First-principles data

Calculations on Ga₂MgSiN₄ (space group I4̄2m) with Boltzmann equation in r2SCAN yield a r2SCAN BTE coherent share of κ_lat at 300 K of 0.16 %, a r2SCAN Boltzmann-transport lattice thermal conductivity anisotropy (highest/lowest direction) at 300 K of 1.10, a worst-direction phonon thermal conductivity kph at 300 K (Boltzmann transport, r2SCAN) of 80.91 W/mK, a ⟨Γ/ω⟩ (phonon BTE, r2SCAN, 300 K) of 0.37 % and a lattice thermal conductivity (κxx + κyy + κzz)/3 at 300 K in r2SCAN of 86.3 W/mK.
Calculations on Al₂GeSe (space group I4̄2d) with Boltzmann equation in r2SCAN yield a r2SCAN BTE coherent share of κ_lat at 300 K of 1.15 %, a κL,max/κL,min (r2SCAN, 300 K) of 1.06, a lattice thermal conductivity along the least conductive direction at 300 K (r2SCAN) of 21.59 W/mK, a r2SCAN average phonon linewidth-to-frequency ratio at 300 K of 0.8 % and a directionally averaged lattice thermal conductivity κL at 300 K from the r2SCAN phonon BTE of 22.41 W/mK.